Relaxed structures from a DFT study of CH2CH2I adsorbed on Mo(110) precovered with 2.3 (Cp) per nm²

They can include metastable forms and reference structures, such as a clean host or a free molecule. Learned potentials proposed many of the starting structures, and made any amorphous part.

A slab (C22H24IMo100), relaxed in rev-vdW-DF2 with the first 50 atoms held:
147
Lattice="13.6343 0 0 -4.5448 12.8545 0 0 0 25" pbc="T T F"
Mo 0 0 6
Mo 2.727 0 6
Mo 5.454 0 6
Mo 8.181 0 6
Mo 10.907 0 6
Mo -0.909 2.571 6
Mo 1.818 2.571 6
Mo 4.545 2.571 6
Mo 7.272 2.571 6
Mo 9.998 2.571 6
Mo -1.818 5.142 6
Mo 0.909 5.142 6
Mo 3.636 5.142 6
Mo 6.363 5.142 6
Mo 9.089 5.142 6
Mo -2.727 7.713 6
Mo 0 7.713 6
Mo 2.727 7.713 6
Mo 5.454 7.713 6
Mo 8.181 7.713 6
Mo -3.636 10.284 6
Mo -0.909 10.284 6
Mo 1.818 10.284 6
Mo 4.545 10.284 6
Mo 7.272 10.284 6
Mo 0.909 1.286 8.226
Mo 3.636 1.286 8.226
Mo 6.363 1.286 8.226
Mo 9.089 1.286 8.226
Mo 11.816 1.286 8.226
Mo 0 3.856 8.226
Mo 2.727 3.856 8.226
Mo 5.454 3.856 8.226
Mo 8.181 3.856 8.226
Mo 10.907 3.856 8.226
Mo -0.909 6.427 8.226
Mo 1.818 6.427 8.226
Mo 4.545 6.427 8.226
Mo 7.272 6.427 8.226
Mo 9.999 6.427 8.226
Mo -1.818 8.998 8.226
Mo 0.909 8.998 8.226
Mo 3.636 8.998 8.226
Mo 6.363 8.998 8.226
Mo 9.089 8.998 8.226
Mo -2.727 11.569 8.226
Mo 0 11.569 8.226
Mo 2.727 11.569 8.226
Mo 5.454 11.569 8.226
Mo 8.181 11.569 8.226
Mo 1.818 2.571 10.389
Mo 3.631 5.123 10.44
Mo 9.125 5.141 10.436
Mo -1.824 5.166 10.434
Mo -2.707 7.718 10.434
Mo 2.742 7.686 10.444
Mo 5.46 7.711 10.427
Mo 4.534 10.291 10.441
Mo 7.261 10.277 10.409
Mo 3.619 12.844 10.41
Mo 2.723 0.001 10.47
Mo 10.912 0.008 10.459
Mo -0.911 2.575 10.472
Mo 4.554 2.558 10.461
Mo 7.269 2.578 10.467
Mo 10.01 2.577 10.482
Mo 0.888 5.143 10.453
Mo 6.377 5.134 10.491
Mo 0.009 7.728 10.475
Mo 8.201 7.688 10.462
Mo -0.922 10.306 10.452
Mo 1.802 10.268 10.458
Mo 9.994 10.272 10.458
Mo 0.924 12.847 10.48
Mo 9.067 12.849 10.461
Mo -0.029 3.9 12.545
Mo 6.436 8.96 12.536
Mo 9.021 1.208 12.554
Mo 3.601 1.306 12.571
Mo 0.925 1.368 12.585
Mo 10.884 3.771 12.641
Mo 2.757 3.897 12.585
Mo 7.318 6.422 12.574
Mo 0.918 9.019 12.55
Mo 3.668 9.014 12.561
Mo 9.048 9.008 12.56
Mo 5.455 11.504 12.568
Mo 0.03 11.591 12.642
Mo 8.158 11.615 12.629
Mo 6.364 1.289 12.676
Mo 5.413 3.873 12.694
Mo 8.199 3.907 12.741
Mo -0.882 6.433 12.674
Mo 1.852 6.382 12.69
Mo 4.573 6.486 12.701
Mo 10.054 6.474 12.688
Mo -1.833 9.027 12.7
Mo 2.739 11.527 12.694
Mo -2.786 11.551 12.69
Mo 11.836 1.297 12.832
C 3.987 10.597 14.359
C 3.816 4.148 14.633
C 2.583 5.016 14.633
C 10.184 8.341 14.635
H 3.975 9.49 14.612
C -0.148 1.255 14.716
C 9.638 1.363 14.712
C 8.292 1.919 14.73
C 10.612 2.493 14.652
C 9.765 3.745 14.661
C 4.973 5.065 14.747
H 5.007 10.978 14.659
C 9.199 11.734 14.696
C 8.162 12.833 14.661
C 1.257 0.934 14.838
C 3.064 6.415 14.751
C -2.052 6.494 14.79
C 10.171 6.89 14.838
C -1.227 7.708 14.802
C -3.125 12.35 14.837
C 8.36 3.377 14.858
C 4.5 6.417 14.936
C -2.1 8.871 14.86
H 9.284 8.918 14.91
C 2.852 11.344 14.906
I 4.747 0.477 15.013
H 7.454 1.368 15.159
H -0.513 2.146 15.225
H 3.803 3.235 15.234
H 10.142 4.598 15.217
H 1.726 4.692 15.232
H 5.932 4.752 15.167
H -1.691 5.559 15.221
H 2.453 7.217 15.176
H -0.218 7.722 15.216
H 8.968 10.823 15.249
H 9.869 0.444 15.256
H 1.967 1.615 15.3
H -2.292 11.864 15.35
H 7.313 12.698 15.341
H 11.396 2.512 15.419
H 5.061 7.205 15.436
H -1.867 9.761 15.445
H 2.058 10.754 15.375
H 9.42 6.403 15.463
H 3.083 12.261 15.455
H 7.727 3.908 15.576

A slab (C22H24IMo100), relaxed in rev-vdW-DF2 with the first 50 atoms held:
147
Lattice="13.6343 0 0 -4.5448 12.8545 0 0 0 25" pbc="T T F"
Mo 0 0 6
Mo 2.727 0 6
Mo 5.454 0 6
Mo 8.181 0 6
Mo 10.907 0 6
Mo -0.909 2.571 6
Mo 1.818 2.571 6
Mo 4.545 2.571 6
Mo 7.272 2.571 6
Mo 9.998 2.571 6
Mo -1.818 5.142 6
Mo 0.909 5.142 6
Mo 3.636 5.142 6
Mo 6.363 5.142 6
Mo 9.089 5.142 6
Mo -2.727 7.713 6
Mo 0 7.713 6
Mo 2.727 7.713 6
Mo 5.454 7.713 6
Mo 8.181 7.713 6
Mo -3.636 10.284 6
Mo -0.909 10.284 6
Mo 1.818 10.284 6
Mo 4.545 10.284 6
Mo 7.272 10.284 6
Mo 0.909 1.286 8.226
Mo 3.636 1.286 8.226
Mo 6.363 1.286 8.226
Mo 9.089 1.286 8.226
Mo 11.816 1.286 8.226
Mo 0 3.856 8.226
Mo 2.727 3.856 8.226
Mo 5.454 3.856 8.226
Mo 8.181 3.856 8.226
Mo 10.907 3.856 8.226
Mo -0.909 6.427 8.226
Mo 1.818 6.427 8.226
Mo 4.545 6.427 8.226
Mo 7.272 6.427 8.226
Mo 9.999 6.427 8.226
Mo -1.818 8.998 8.226
Mo 0.909 8.998 8.226
Mo 3.636 8.998 8.226
Mo 6.363 8.998 8.226
Mo 9.089 8.998 8.226
Mo -2.727 11.569 8.226
Mo 0 11.569 8.226
Mo 2.727 11.569 8.226
Mo 5.454 11.569 8.226
Mo 8.181 11.569 8.226
Mo 0 0.019 10.444
Mo 2.729 -0.001 10.432
Mo 7.267 2.56 10.401
Mo 0.909 5.127 10.44
Mo 9.075 5.128 10.439
Mo -2.73 7.728 10.445
Mo 2.752 7.722 10.443
Mo -0.909 10.258 10.441
Mo 1.816 10.276 10.449
Mo 4.537 10.31 10.425
Mo 0.893 12.839 10.438
Mo 6.385 12.853 10.419
Mo -0.908 2.59 10.457
Mo 1.835 2.555 10.474
Mo 4.561 2.567 10.469
Mo 10.018 2.564 10.455
Mo 6.341 5.144 10.465
Mo 3.618 5.156 10.46
Mo 11.801 5.158 10.478
Mo 0.01 7.694 10.482
Mo 5.474 7.717 10.472
Mo 8.196 7.691 10.458
Mo 7.25 10.274 10.461
Mo 9.987 10.292 10.457
Mo 3.639 12.852 10.478
Mo 9.086 1.288 12.527
Mo 5.413 3.888 12.546
Mo -0.916 6.426 12.549
Mo 6.415 8.982 12.547
Mo 0.948 1.249 12.578
Mo 2.735 3.826 12.557
Mo 0.004 3.854 12.564
Mo 8.203 3.875 12.571
Mo -1.787 9.018 12.622
Mo 3.625 8.993 12.592
Mo 9.114 9.053 12.588
Mo -2.776 11.559 12.579
Mo 0.027 11.59 12.588
Mo 3.637 1.227 12.719
Mo 6.382 1.318 12.677
Mo 11.828 1.304 12.701
Mo 10.869 3.865 12.693
Mo 1.809 6.394 12.719
Mo 7.282 6.393 12.709
Mo 10.011 6.447 12.703
Mo 4.545 6.472 12.71
Mo 0.94 8.96 12.666
Mo 2.689 11.59 12.656
Mo 5.458 11.586 12.716
Mo 8.142 11.617 12.651
C -2.958 9.913 14.393
C 10.072 0.455 14.644
C 9.29 4.059 14.637
C 8.041 4.899 14.639
C 3.815 7.865 14.641
H 9.657 9.465 14.636
H -3.116 11.028 14.588
C 1.033 11.841 14.642
C -0.168 12.748 14.641
C 2.594 8.742 14.65
C 2.219 12.724 14.731
C 11.406 1.059 14.832
C 4.899 1.275 14.752
C 10.428 5.003 14.754
C 8.489 6.306 14.754
C 3.324 6.47 14.759
C 1.428 7.831 14.762
C 7.019 11.535 14.776
C 7.799 12.788 14.762
H 9.175 1.019 14.947
C 6.334 1.239 14.917
C 9.922 6.346 14.937
C 5.598 11.86 14.873
C 1.892 6.478 14.956
H 4.308 2.094 15.172
H 9.296 3.147 15.241
H 7.184 4.56 15.23
H 11.391 4.713 15.188
H 3.935 5.662 15.173
H 7.859 7.095 15.181
H 0.474 8.148 15.191
H 4.682 8.181 15.23
H 7.417 10.615 15.21
H 3.157 12.377 15.169
H -1.039 12.46 15.237
H 8.789 12.847 15.218
H 2.622 9.643 15.271
H 0.996 10.951 15.279
H 6.913 2.011 15.423
H -1.742 8.374 15.384
C -1.975 9.444 15.4
H 11.578 1.912 15.492
H 1.33 5.691 15.456
H 10.429 7.123 15.503
H -1.07 10.053 15.457
H 4.911 11.292 15.503
I -2.775 9.656 17.579

A slab (C22H24IMo100), relaxed in rev-vdW-DF2 with the first 50 atoms held:
147
Lattice="13.6343 0 0 -4.5448 12.8545 0 0 0 25" pbc="T T F"
Mo 0 0 6
Mo 2.727 0 6
Mo 5.454 0 6
Mo 8.181 0 6
Mo 10.907 0 6
Mo -0.909 2.571 6
Mo 1.818 2.571 6
Mo 4.545 2.571 6
Mo 7.272 2.571 6
Mo 9.998 2.571 6
Mo -1.818 5.142 6
Mo 0.909 5.142 6
Mo 3.636 5.142 6
Mo 6.363 5.142 6
Mo 9.089 5.142 6
Mo -2.727 7.713 6
Mo 0 7.713 6
Mo 2.727 7.713 6
Mo 5.454 7.713 6
Mo 8.181 7.713 6
Mo -3.636 10.284 6
Mo -0.909 10.284 6
Mo 1.818 10.284 6
Mo 4.545 10.284 6
Mo 7.272 10.284 6
Mo 0.909 1.286 8.226
Mo 3.636 1.286 8.226
Mo 6.363 1.286 8.226
Mo 9.089 1.286 8.226
Mo 11.816 1.286 8.226
Mo 0 3.856 8.226
Mo 2.727 3.856 8.226
Mo 5.454 3.856 8.226
Mo 8.181 3.856 8.226
Mo 10.907 3.856 8.226
Mo -0.909 6.427 8.226
Mo 1.818 6.427 8.226
Mo 4.545 6.427 8.226
Mo 7.272 6.427 8.226
Mo 9.999 6.427 8.226
Mo -1.818 8.998 8.226
Mo 0.909 8.998 8.226
Mo 3.636 8.998 8.226
Mo 6.363 8.998 8.226
Mo 9.089 8.998 8.226
Mo -2.727 11.569 8.226
Mo 0 11.569 8.226
Mo 2.727 11.569 8.226
Mo 5.454 11.569 8.226
Mo 8.181 11.569 8.226
Mo -0.889 2.597 10.437
Mo 7.285 2.563 10.438
Mo 0.915 5.128 10.437
Mo 9.091 5.139 10.424
Mo 2.735 7.726 10.447
Mo 5.441 7.727 10.431
Mo 10.879 7.726 10.43
Mo -0.914 10.262 10.435
Mo 1.818 10.272 10.45
Mo 4.534 10.304 10.435
Mo 7.265 10.264 10.447
Mo 0.902 12.836 10.439
Mo 6.368 12.836 10.428
Mo -1.817 12.853 10.442
Mo 0.001 0.017 10.463
Mo 8.166 0.01 10.464
Mo 1.856 2.546 10.467
Mo 4.578 2.558 10.473
Mo 9.994 2.564 10.466
Mo 3.625 5.14 10.453
Mo 6.361 5.144 10.481
Mo 11.799 5.164 10.453
Mo -0.005 7.7 10.482
Mo 8.189 7.709 10.479
Mo 9.983 10.286 10.481
Mo 0.012 3.868 12.525
Mo -0.928 6.408 12.54
Mo 0.963 1.224 12.637
Mo 9.155 1.298 12.563
Mo 11.854 1.381 12.65
Mo 2.756 3.793 12.561
Mo 5.421 3.868 12.558
Mo 7.207 6.452 12.57
Mo 3.603 8.977 12.621
Mo 6.351 9.011 12.58
Mo -2.741 11.55 12.594
Mo 0.045 11.59 12.574
Mo 5.483 11.611 12.592
Mo 3.653 1.213 12.727
Mo 6.403 1.307 12.695
Mo 8.217 3.877 12.688
Mo 10.919 3.884 12.672
Mo 1.799 6.359 12.682
Mo 9.986 6.412 12.694
Mo 4.513 6.451 12.682
Mo 0.943 8.95 12.687
Mo -1.787 8.995 12.664
Mo 9.092 8.998 12.724
Mo 2.718 11.589 12.655
Mo 8.141 11.578 12.696
C -2.774 9.959 14.449
C 10.727 0.609 14.57
C 8.312 5.626 14.581
C 3.728 7.779 14.627
C 2.471 8.616 14.636
C 1.08 11.795 14.626
C 6.68 12.04 14.597
C -0.121 12.703 14.636
C 13.06 0.66 14.662
C 3.289 6.369 14.735
C 1.342 7.651 14.743
H -2.723 11.066 14.682
C 2.269 12.671 14.735
C 4.952 1.23 14.758
C 11.877 1.481 14.823
C 9.699 3.794 14.783
C 8.302 4.189 14.832
C 10.54 5.007 14.773
C 9.661 6.179 14.822
C 8.152 12.09 14.795
C 6.386 1.183 14.929
H 7.415 6.198 14.869
C 1.862 6.323 14.932
C -1.588 9.181 14.86
H 9.904 9.6 14.878
H 9.741 0.846 15.002
H 0.412 1.029 15.001
H 3.932 5.575 15.13
H 0.367 7.922 15.144
H 4.365 2.047 15.189
H 11.531 5.022 15.234
H 4.573 8.115 15.233
I 7.335 8.792 15.215
H 1.035 10.891 15.24
H 6.127 11.281 15.163
H 3.217 12.32 15.158
H -0.98 12.407 15.246
H 11.882 2.438 15.341
H 10.025 2.875 15.258
H 2.474 9.491 15.294
H -0.767 9.76 15.295
H 1.321 5.5 15.393
H -1.797 8.265 15.43
H 6.971 1.935 15.451
H 7.553 3.709 15.462
H 9.843 7.025 15.487
H 8.652 11.441 15.518

A slab (C22H24IMo100), relaxed in rev-vdW-DF2 with the first 50 atoms held:
147
Lattice="13.6343 0 0 -4.5448 12.8545 0 0 0 25" pbc="T T F"
Mo 0 0 6
Mo 2.727 0 6
Mo 5.454 0 6
Mo 8.181 0 6
Mo 10.907 0 6
Mo -0.909 2.571 6
Mo 1.818 2.571 6
Mo 4.545 2.571 6
Mo 7.272 2.571 6
Mo 9.998 2.571 6
Mo -1.818 5.142 6
Mo 0.909 5.142 6
Mo 3.636 5.142 6
Mo 6.363 5.142 6
Mo 9.089 5.142 6
Mo -2.727 7.713 6
Mo 0 7.713 6
Mo 2.727 7.713 6
Mo 5.454 7.713 6
Mo 8.181 7.713 6
Mo -3.636 10.284 6
Mo -0.909 10.284 6
Mo 1.818 10.284 6
Mo 4.545 10.284 6
Mo 7.272 10.284 6
Mo 0.909 1.286 8.226
Mo 3.636 1.286 8.226
Mo 6.363 1.286 8.226
Mo 9.089 1.286 8.226
Mo 11.816 1.286 8.226
Mo 0 3.856 8.226
Mo 2.727 3.856 8.226
Mo 5.454 3.856 8.226
Mo 8.181 3.856 8.226
Mo 10.907 3.856 8.226
Mo -0.909 6.427 8.226
Mo 1.818 6.427 8.226
Mo 4.545 6.427 8.226
Mo 7.272 6.427 8.226
Mo 9.999 6.427 8.226
Mo -1.818 8.998 8.226
Mo 0.909 8.998 8.226
Mo 3.636 8.998 8.226
Mo 6.363 8.998 8.226
Mo 9.089 8.998 8.226
Mo -2.727 11.569 8.226
Mo 0 11.569 8.226
Mo 2.727 11.569 8.226
Mo 5.454 11.569 8.226
Mo 8.181 11.569 8.226
Mo 5.46 0.004 10.42
Mo 10.929 0.003 10.448
Mo 1.82 2.569 10.419
Mo 7.242 2.567 10.432
Mo 6.36 5.142 10.449
Mo 9.075 5.125 10.434
Mo 10.9 7.699 10.406
Mo -0.913 10.262 10.441
Mo 4.554 10.278 10.429
Mo 7.259 10.299 10.438
Mo 9.986 10.275 10.445
Mo 4.525 2.576 10.47
Mo 9.988 2.561 10.461
Mo 12.715 2.58 10.469
Mo 0.928 5.124 10.453
Mo 3.643 5.164 10.452
Mo 11.803 5.152 10.461
Mo 0.02 7.689 10.461
Mo 2.726 7.72 10.467
Mo 5.463 7.72 10.452
Mo 8.184 7.717 10.48
Mo 1.823 10.283 10.486
Mo -4.53 12.848 10.46
Mo -1.8 12.851 10.476
Mo 3.661 12.85 10.471
Mo 3.628 1.26 12.549
Mo 6.371 1.298 12.547
Mo -0.855 6.396 12.541
Mo 9.077 9.069 12.543
Mo 0.892 1.248 12.576
Mo 9.12 1.287 12.568
Mo 11.807 1.307 12.641
Mo -0.036 3.869 12.551
Mo 8.189 3.881 12.619
Mo 4.527 6.372 12.607
Mo -1.785 9.002 12.569
Mo 2.709 11.634 12.566
Mo 8.24 11.604 12.601
Mo 2.689 3.797 12.678
Mo 5.417 3.873 12.666
Mo 10.871 3.861 12.7
Mo 1.859 6.414 12.71
Mo 7.321 6.406 12.657
Mo 10.036 6.466 12.673
Mo 0.88 8.964 12.699
Mo 3.669 9.039 12.681
Mo 6.382 9.014 12.663
Mo -2.659 11.479 12.695
Mo 0.046 11.591 12.721
Mo 5.457 11.559 12.689
C 13.052 0.502 14.386
H 0.516 0.797 14.555
C 9.357 4.152 14.642
C 8.114 5.006 14.641
C 4.619 5.233 14.637
C 3.367 6.077 14.638
C -0.769 9.202 14.627
C -1.996 10.078 14.638
C 3.836 10.886 14.6
H 8.514 12.238 14.618
C 4.161 3.824 14.732
C 2.23 5.134 14.746
C 10.502 5.091 14.734
C 8.577 6.415 14.721
C 0.394 10.119 14.749
C 5.199 9.008 14.79
C 3.795 9.425 14.817
C 6.045 10.201 14.815
C 5.196 11.385 14.85
C -1.516 11.472 14.774
C 2.731 3.793 14.925
C 10.012 6.442 14.905
H 2.975 11.523 14.887
C -0.08 11.47 14.954
H 4.79 3.02 15.129
H 7.959 7.218 15.138
H 11.468 4.8 15.158
H 1.259 5.425 15.157
H 5.521 8.064 15.233
H -0.783 8.286 15.227
H -2.864 9.757 15.221
H 1.335 9.796 15.198
H 7.05 10.199 15.235
H -2.127 12.261 15.224
H 9.356 3.25 15.262
H 7.287 4.683 15.28
H 5.44 5.56 15.285
H 3.365 6.968 15.269
H 2.181 2.98 15.395
H 10.557 7.239 15.409
H 11.231 0.943 15.536
C 12.292 1.193 15.458
H 12.461 2.272 15.505
H 3.074 8.946 15.485
H 0.473 12.248 15.478
H 5.412 12.256 15.468
I 13.044 0.543 17.568
